Calculated properties

| crystal | system | theory | remark | result |
|---|---|---|---|---|
| HF-mediated Ge–Si bond scission in the SiGe model cluster Ge(SiH3)(OH)2-SiH3 in water | no further explicit waters, etchant at 1 mol/L, direct path with no adduct | ωB97M-V/SMD//B3LYP-D4 | this method missed its lab check; the change with temperature is unreliable; ωB97M-V's barriers for Ge and SiGe are far above those from measured etch rates | Gibbs energy of activation at 80 °C taken as the largest increase from the reactants or any preceding minimum 182.0 kJ/mol; base-10 logarithm of the per-bond Eyring rate in s⁻¹ at 80 °C and an etchant concentration of 1 mol L⁻¹ -14.0 |
| Si–N bond cleavage in Si(CH2SiH3)(OH)2-NHSiH3 (SiCN cluster model) by OH⁻ and N(CH3)4⁺ in aqueous solution | 3 further explicit waters, etchant at 1 mol/L, its parts already together, associative path | ωB97M-V/SMD//B3LYP-D4 | this method missed its lab check; the change with temperature is unreliable; ωB97M-V's Si-N barriers are far below those from measured etch rates | Gibbs energy of activation at 80 °C taken as the largest increase from the reactants or any preceding minimum 69.4 kJ/mol; base-10 logarithm of the per-bond Eyring rate in s⁻¹ at 80 °C and a pre-associated etchant concentration of 1 mol L⁻¹ 2.6 |
| the aqueous cleavage of the Si-N bond of Si(NH2)2(OH)-NH2 (a cluster model of silicon nitride) by HF with H3PO4 | 3 further explicit waters, etchant at 1 mol/L, its parts already together, associative path | ωB97M-V/SMD//B3LYP-D4 | this method missed its lab check; the change with temperature is unreliable; ωB97M-V's Si-N barriers are far below those from measured etch rates | effective activation Gibbs energy at 80 °C (maximum rise above the lowest preceding minimum, reactants and off-path minima included) 42.7 kJ/mol; base-10 logarithm of the per-bond Eyring rate in s⁻¹ at 80 °C and a pre-associated etchant concentration of 1 mol L⁻¹ 6.5; effective activation Gibbs energy at 160 °C (maximum rise above the lowest preceding minimum, reactants and off-path minima included) 42.7 kJ/mol; base-10 logarithm of the per-bond Eyring rate in s⁻¹ at 160 °C and a pre-associated etchant concentration of 1 mol L⁻¹ 7.8 |
| oxidation of Si(OH)-H at its Si-H bond, on an edge of an H-capped ten-atom cage cluster of silicon mimicking the (100) face, by H2O2 with HCl in aqueous solution | 3 further explicit waters, etchant at 1 mol/L, its parts already together, multistep oxidation | ωB97M-V/SMD//B3LYP-D4 | this method missed its lab check; the change with temperature is unreliable | Gibbs energy of activation at 80 °C taken as the largest increase from the reactants or any preceding minimum 122.1 kJ/mol; base-10 logarithm of the per-bond Eyring rate in s⁻¹ at 80 °C and a pre-associated etchant concentration of 1 mol L⁻¹ -5.2 |
| rupture of the Hf-O bond in Hf(OH)3-OY(OH)2(H2O), a doped or mixed HfO2 cluster model, by H3PO4 (aq) | 3 further explicit waters, etchant at 1 mol/L, a path on which the metal first binds the new group | ωB97M-V/SMD//B3LYP-D4 | this method missed its lab check; the change with temperature is unreliable; the metal has fewer neighbors than in many solids, so may react far more easily than its film; the metal may hold too few waters; ωB97M-V's barriers on metals are below measured ones; forms with a further bridge, which can be much lower, were left out | effective activation Gibbs energy at 80 °C (maximum rise above the lowest preceding minimum, reactants and off-path minima included) 49.4 kJ/mol; base-10 logarithm of the per-bond Eyring rate in s⁻¹ at 80 °C and an etchant concentration of 1 mol L⁻¹ 5.6; effective activation Gibbs energy at 160 °C (maximum rise above the lowest preceding minimum, reactants and off-path minima included) 50.5 kJ/mol; base-10 logarithm of the per-bond Eyring rate in s⁻¹ at 160 °C and an etchant concentration of 1 mol L⁻¹ 6.9 |
| aqueous OH⁻ etching of the Si-O bond of Si(OH)2F-OH | 3 further explicit waters, etchant at 1 mol/L, associative path | ωB97M-V/SMD//B3LYP-D4 | this method missed its lab check; the change with temperature is unreliable | Gibbs energy of activation at 80 °C taken as the largest increase from the reactants or any preceding minimum 51.3 kJ/mol; base-10 logarithm of the per-bond Eyring rate in s⁻¹ at 80 °C and an etchant concentration of 1 mol L⁻¹ 5.3 |
| aqueous germanium–germanium bond oxidation in the Ge(OH)2F–GeH3 cluster model of Ge with peracetic acid as the oxidant | 3 further explicit waters, etchant at 1 mol/L, multistep oxidation | ωB97M-V/SMD//B3LYP-D4 | this method missed its lab check; the change with temperature is unreliable; probably too high, as this functional overestimates saddles with a long O-O bond; ωB97M-V's barriers for Ge and SiGe are far above those from measured etch rates | Gibbs energy of activation at 80 °C taken as the largest increase from the reactants or any preceding minimum 119.5 kJ/mol; base-10 logarithm of the per-bond Eyring rate in s⁻¹ at 80 °C and an etchant concentration of 1 mol L⁻¹ -4.8 |
| water-induced splitting of the Si–N linkage of SiF3-NHSiH3 (a molecular model of silicon nitride) in aqueous media | 2 further explicit waters, in pure water, associative path | ωB97M-V/SMD//B3LYP-D4 | this method missed its lab check; the change with temperature is unreliable; ωB97M-V's Si-N barriers are far below those from measured etch rates | Gibbs energy of activation at 80 °C taken as the largest increase from the reactants or any preceding minimum 50.2 kJ/mol; log10 of the pseudo-first-order Eyring rate constant per bond in s⁻¹ at 80 °C in pure water 5.4; Gibbs energy of activation at 160 °C taken as the largest increase from the reactants or any preceding minimum 63.6 kJ/mol; log10 of the pseudo-first-order Eyring rate constant per bond in s⁻¹ at 160 °C in pure water 5.3 |
| the aqueous cleavage of the Ti-O bond of Ti(OH)3-OTi(OH)3 (a cluster model of TiO2) by OH⁻ | 2 further explicit waters, etchant at 1 mol/L, hydrolysis | ωB97M-V/SMD//B3LYP-D4 | this method missed its lab check; the change with temperature is unreliable; the metal has fewer neighbors than in many solids, so may react far more easily than its film; the metal may hold too few waters; ωB97M-V's barriers on metals are below measured ones; forms with a further bridge, which can be much lower, were left out | Gibbs energy of activation at 80 °C taken as the largest increase from the reactants or any preceding minimum 37.1 kJ/mol; base-10 logarithm of the per-bond Eyring rate in s⁻¹ at 80 °C and an etchant concentration of 1 mol L⁻¹ 7.4 |
| water attack on Si(OH)3-F with Si–F bond rupture in aqueous media | no further explicit waters, etchant at 1 mol/L, associative path | ωB97M-V/SMD//B3LYP-D4 | this method missed its lab check; the change with temperature is unreliable | Gibbs energy of activation at 80 °C taken as the largest increase from the reactants or any preceding minimum 136.0 kJ/mol; log10 of the pseudo-first-order Eyring rate constant per bond in s⁻¹ at 80 °C in pure water -7.2; Gibbs energy of activation at 160 °C taken as the largest increase from the reactants or any preceding minimum 144.6 kJ/mol; log10 of the pseudo-first-order Eyring rate constant per bond in s⁻¹ at 160 °C in pure water -4.5 |
| attack of aqueous OH⁻, accompanied by N(CH3)4⁺, that breaks the Ge–Ge bond of the Ge cluster model Ge(OH)3-GeH3 | 3 further explicit waters, etchant at 1 mol/L, its parts already together, associative path | ωB97M-V/SMD//B3LYP-D4 | this method missed its lab check; the change with temperature is unreliable; ωB97M-V's barriers for Ge and SiGe are far above those from measured etch rates | Gibbs energy of activation at 80 °C taken as the largest increase from the reactants or any preceding minimum 80.6 kJ/mol; base-10 logarithm of the per-bond Eyring rate in s⁻¹ at 80 °C and a pre-associated etchant concentration of 1 mol L⁻¹ 0.9 |
| HF-mediated In–As bond scission in the InAs model cluster In(OH)2(H2O)-AsH2 in water | 6 further explicit waters, etchant at 1 mol/L, a path on which the metal first binds the new group | ωB97M-V/SMD//B3LYP-D4 | this method missed its lab check; the change with temperature is unreliable; the metal has fewer neighbors than in many solids, so may react far more easily than its film; the metal may hold too few waters; ωB97M-V's barriers on metals are below measured ones | effective activation Gibbs energy at 80 °C (maximum rise above the lowest preceding minimum, reactants and off-path minima included) 93.2 kJ/mol; base-10 logarithm of the per-bond Eyring rate in s⁻¹ at 80 °C and an etchant concentration of 1 mol L⁻¹ -0.9 |
| Si-Si bond cleavage in Si(SiH3)(OH)2-SiH3 (a cluster model of silicon) by HF in aqueous solution | 2 further explicit waters, etchant at 1 mol/L, associative path | ωB97M-V/SMD//B3LYP-D4 | this method missed its lab check; the change with temperature is unreliable | Gibbs energy of activation at 80 °C taken as the largest increase from the reactants or any preceding minimum 88.9 kJ/mol; base-10 logarithm of the per-bond Eyring rate in s⁻¹ at 80 °C and an etchant concentration of 1 mol L⁻¹ -0.3 |
| rupture of the Hf-O bond in Hf(OH)3-OY(OH)2(H2O), a doped or mixed HfO2 cluster model, by HCl (aq) | 3 further explicit waters, etchant at 1 mol/L, its parts already together, a path on which the metal first binds the new group | ωB97M-V/SMD//B3LYP-D4 | this method missed its lab check; the change with temperature is unreliable; the metal has fewer neighbors than in many solids, so may react far more easily than its film; the metal may hold too few waters; ωB97M-V's barriers on metals are below measured ones; forms with a further bridge, which can be much lower, were left out | Gibbs energy of activation at 80 °C taken as the largest increase from the reactants or any preceding minimum 64.0 kJ/mol; base-10 logarithm of the per-bond Eyring rate in s⁻¹ at 80 °C and a pre-associated etchant concentration of 1 mol L⁻¹ 3.4 |
| H3O⁺-mediated Zr–O bond hydrolysis in Zr(OH)3–OZr(OH)3 (ZrO2 cluster model) in aqueous solution | 2 further explicit waters, etchant at 1 mol/L, hydrolysis | ωB97M-V/SMD//B3LYP-D4 | this method missed its lab check; the change with temperature is unreliable; the metal has fewer neighbors than in many solids, so may react far more easily than its film; the metal may hold too few waters; ωB97M-V's barriers on metals are below measured ones; forms with a further bridge, which can be much lower, were left out | Gibbs energy of activation at 80 °C taken as the largest increase from the reactants or any preceding minimum 47.0 kJ/mol; base-10 logarithm of the per-bond Eyring rate in s⁻¹ at 80 °C and an etchant concentration of 1 mol L⁻¹ 5.9; Gibbs energy of activation at 160 °C taken as the largest increase from the reactants or any preceding minimum 47.8 kJ/mol; base-10 logarithm of the per-bond Eyring rate in s⁻¹ at 160 °C and an etchant concentration of 1 mol L⁻¹ 7.2 |
| oxidation of the Si-Si bond in the silicon cluster model Si(SiH3)F2-SiH3 by H2O2 in aqueous solution | no further explicit waters, etchant at 1 mol/L, one-step oxidation | ωB97M-V/SMD//B3LYP-D4 | this method missed its lab check; the change with temperature is unreliable; a closed shell was kept, though an open one is lower; probably too high, as this functional overestimates saddles with a long O-O bond | Gibbs energy of activation at 80 °C taken as the largest increase from the reactants or any preceding minimum 145.0 kJ/mol; base-10 logarithm of the per-bond Eyring rate in s⁻¹ at 80 °C and an etchant concentration of 1 mol L⁻¹ -8.6 |
| aqueous-phase hydrolysis of the In-P linkage by water in the In(OH)2(H2O)-PH2 cluster representing InP | 6 further explicit waters, in pure water, hydrolysis | ωB97M-V/SMD//B3LYP-D4 | this method missed its lab check; the change with temperature is unreliable; the metal has fewer neighbors than in many solids, so may react far more easily than its film; the metal may hold too few waters; ωB97M-V's barriers on metals are below measured ones | Gibbs energy of activation at 80 °C taken as the largest increase from the reactants or any preceding minimum 96.0 kJ/mol; log10 of the pseudo-first-order Eyring rate constant per bond in s⁻¹ at 80 °C in pure water -1.3; Gibbs energy of activation at 160 °C taken as the largest increase from the reactants or any preceding minimum 104.3 kJ/mol; log10 of the pseudo-first-order Eyring rate constant per bond in s⁻¹ at 160 °C in pure water 0.4 |
| acid (H3O⁺) hydrolysis of the Hf–O bond of the Hf silicate cluster model HfF3–OSi(OH)3 in water | 3 further explicit waters, etchant at 1 mol/L, hydrolysis | ωB97M-V/SMD//B3LYP-D4 | this method missed its lab check; the change with temperature is unreliable; B3LYP-D4 and ωB97M-V disagree, so the saddle may be misplaced; the metal has fewer neighbors than in many solids, so may react far more easily than its film; the metal may hold too few waters; ωB97M-V's barriers on metals are below measured ones; forms with a further bridge, which can be much lower, were left out | Gibbs energy of activation at 80 °C taken as the largest increase from the reactants or any preceding minimum 10.7 kJ/mol; base-10 logarithm of the per-bond Eyring rate in s⁻¹ at 80 °C and an etchant concentration of 1 mol L⁻¹ 11.3; Gibbs energy of activation at 160 °C taken as the largest increase from the reactants or any preceding minimum 11.4 kJ/mol; base-10 logarithm of the per-bond Eyring rate in s⁻¹ at 160 °C and an etchant concentration of 1 mol L⁻¹ 11.6 |